Simulation summary

barium nickel trioxide in P6_3mc, +0.8% [1-100] uniaxial strain
functional: r2SCAN
remark: without LO-TO splitting
highest-frequency Γ mode without LO–TO splitting: 647 cm⁻¹

BaTiN2 in P4/nmm, #129
functional: HISS
remark: without LO-TO splitting
highest-frequency Γ mode without LO–TO splitting: 862 cm⁻¹

monoclinic indium gallium aluminum phosphide InGa<sub>2</sub>AlP<sub>4</sub> in C2/m
functional: PBEsol
remark: without LO-TO splitting
highest-frequency Γ mode without LO–TO splitting: 313 cm⁻¹

orthorhombic niobium molybdenum silicide NbMo<sub>4</sub>Si in Amm2, -1% uniaxial strain along [001]
functional: PBEsol
remark: without LO-TO splitting
highest-frequency Γ mode without LO–TO splitting: 304 cm⁻¹

GaB2P3 in P3m1, +0.8% biaxial strain in the (0001) plane
functional: PBEsol
remark: without LO-TO splitting
highest-frequency Γ mode without LO–TO splitting: 751 cm⁻¹

IrAl5 in Pmmm, +2.4% biaxial strain in the (010) plane, other dimensions held
functional: PET-OMAD-S (machine-learned potential)
remark: without LO-TO splitting
highest-frequency Γ mode without LO–TO splitting: 381 cm⁻¹

orthorhombic magnesium calcium oxide MgCaO<sub>2</sub> in Pmmn
functional: r2SCAN
remark: without LO-TO splitting
highest-frequency Γ mode without LO–TO splitting: 551 cm⁻¹

L12 Fe<sub>3</sub>Ga in Pm-3m
functional: HISS
remark: without LO-TO splitting
highest-frequency Γ mode without LO–TO splitting: 284 cm⁻¹

hexagonal CCoN<sub>2</sub> in P6<sub>3</sub>/mmc
functional: r2SCAN
remark: without LO-TO splitting
highest-frequency Γ mode without LO–TO splitting: 1990 cm⁻¹

orthorhombic Cl<sub>2</sub>Ge in P2<sub>1</sub>2<sub>1</sub>2<sub>1</sub>
functional: rVV10
remark: without LO-TO splitting
highest-frequency Γ mode without LO–TO splitting: 257 cm⁻¹

cubic intermetallic IrPdCuAl in F-43m, -0.5% uniaxial strain along [110]
functional: PBEsol
remark: without LO-TO splitting
highest-frequency Γ mode without LO–TO splitting: 303 cm⁻¹

monoclinic cadmium mercury zinc sulfide Cd<sub>2</sub>Hg<sub>2</sub>ZnS<sub>5</sub> in Cm
functional: r2SCAN
remark: without LO-TO splitting
highest-frequency Γ mode without LO–TO splitting: 308 cm⁻¹